{"formula": "Fe2RhPd", "sg": "P4/mmm", "xc": "DFT (r2SCAN)", "crystal density [g/cm^3]": 9.78, "formation energy with respect to competing phases [meV per atom]": 67, "cohesive energy Ec [eV/atom]": 4.85, "DOS at the Fermi level [per eV per atom]": 0.77}
{"formula": "Li4SrN2", "sg": "R-3m", "xc": "DFT (r2SCAN)", "magnetization M [μB per atom]": 0.00}
{"formula": "KTiO(BO3)", "sg": "P3", "xc": "DFT (PBE)", "theoretical bandgap energy [eV]": 3.35}
{"formula": "LiPF6", "sg": "R-3", "xc": "DFT (PBE)", "crystal density [g/cm^3]": 2.62, "formation energy with respect to competing phases [meV per atom]": -44, "cohesive energy Ec [eV/atom]": 4.23, "experimental value": "density 2.84 g/cm³"}
{"formula": "Lu5Mn6C9", "sg": "I-43m", "xc": "DFT (r2SCAN)", "maximum local magnetic moment [μ_B]": 1.87, "magnetization [T]": 0.00, "magnitude of the spin polarisation of the Fermi-level density of states [%]": 0.0, "energy of the lowest non-ferromagnetic order relative to the ferromagnetic state [meV per magnetic atom]": -167}
{"formula": "Hf6CoGa2", "sg": "P-62m", "xc": "DFT (r2SCAN)", "bulk modulus [GPa]": 127}
{"formula": "Li2Sr2W3O12", "sg": "P1", "xc": "hybrid DFT (HSE06)", "theoretical bandgap energy [eV]": 5.99}
{"formula": "Mn3NiZnAl", "sg": "P3m1", "xc": "DFT (r2SCAN)", "V/N [Å³/atom]": 13.7}